Simulation summary

| formula | symmetry | case | functional | remark | result |
|---|---|---|---|---|---|
| Al7InN8 | Cm, monoclinic | Pd_i, alloy with ordered site occupancies | HSE06 | - | r_min(Pd–N), charge state q = +3 2.06 Å; r_min(Pd–N), charge state q = +2 2.11 Å; r_min(Pd–N), charge state q = +1 2.00 Å; r_min(Pd–N), charge state q = 0 2.00 Å |
| Si2CN4 | Aea2, orthorhombic | Pd_C | r²SCAN | this charge state isn't settled | r_min(Pd–N), charge state q = -1 1.77 Å; Pd displacement from the ideal lattice site, charge state -1 0.44 Å; r_min(Pd–N), charge state q = -2 1.80 Å; Pd displacement from the ideal lattice site, charge state -2 0.57 Å; r_min(Pd–N), charge state q = -3 1.99 Å; Pd displacement from the ideal lattice site, charge state -3 0.84 Å |
| Al7ScN8 | Cm, monoclinic | Pd_Al, atomically ordered alloy, substitution at the 2a Wyckoff site, 4 neighbouring N atoms, average site–N distance 1.91 Å | HSE06 | - | r_min(Pd–N), charge state q = -1 2.12 Å; Pd displacement from the ideal lattice site, charge state -1 0.13 Å; r_min(Pd–N), charge state q = -2 2.17 Å; Pd displacement from the ideal lattice site, charge state -2 0.26 Å; r_min(Pd–N), charge state q = -3 2.21 Å; Pd displacement from the ideal lattice site, charge state -3 0.41 Å |